First-principles data

compound; system; theory; remark; result
perovskite phase of SrTiO3; epitaxial (001) film, -1% in-plane biaxial strain, I4cm symmetry; PBEsol; not checked against measurements; "lowest zone-center optical phonon (20-atom cell, no LO-TO splitting) 57 cm-1; highest zone-center optical phonon (20-atom cell, no LO-TO splitting) 826 cm-1"
8-formula-unit CaTiO3 perovskite supercell with 6 La substituted for Ca and 6 Al for Ti; one quasi-random cell, stress-free, space group Amm2; PBEsol; not checked against measurements; "lowest zone-center optical phonon (40-atom cell, no LO-TO splitting) 31 cm-1; highest zone-center optical phonon (40-atom cell, no LO-TO splitting) 795 cm-1"
perovskite SrTiO3 with 2 Na for Sr and 1 O vacancy in 4 formula units; lowest arrangement found, stress-free, space group Cm; PBEsol; not checked against measurements; "lowest zone-center optical phonon (19-atom cell, no LO-TO splitting) 91 cm-1; highest zone-center optical phonon (19-atom cell, no LO-TO splitting) 846 cm-1"
anatase TiO2 with 1 Y for Ti and 1 Cl for O in 16 formula units; lowest arrangement found, stress-free, space group Pm; PBEsol; not checked against measurements; "lowest zone-center optical phonon (48-atom cell, no LO-TO splitting) 51 cm-1; highest zone-center optical phonon (48-atom cell, no LO-TO splitting) 846 cm-1"